We ran TASK on r²SCAN+rVV10 geometries on a Pca2_1 Hf0.5Zr0.5O2(111) ferroelectric capacitor with Pt(111) electrodes under short-circuit boundary conditions (6 cation planes thick, ordered alloy, fcc Pt strained to fit the film, abrupt single-domain model, polarization counted from cubic fluorite, with W in place of all the outermost cations and 1 O added for each outermost cation at its top interface, at the top electrode) (remark: the same calculation in r2SCAN+rVV10 missed its lab check; an electrode reconstructed; sensitive to spin; includes any change in the interface's bonding) and found that its n-type Schottky barrier for P away from the electrode relative to P toward it is 0.41 eV. When a short-circuited W(110)/Hf0.5Zr0.5O2(001)/W(110) capacitor with a polar Pca2_1 film (8 cation planes thick, ordered alloy, bcc W strained to fit the film, abrupt single-domain model, polarization counted from cubic fluorite, with 1/2 O removed and 1/2 F added for each outermost cation at its top interface, at the bottom electrode) is calculated with RPBE on r²SCAN+rVV10 geometries (remark: the same calculation in r2SCAN+rVV10 missed its lab check; includes any change in the interface's bonding), the n-type Schottky barrier for P away from the electrode relative to P toward it is -0.44 eV.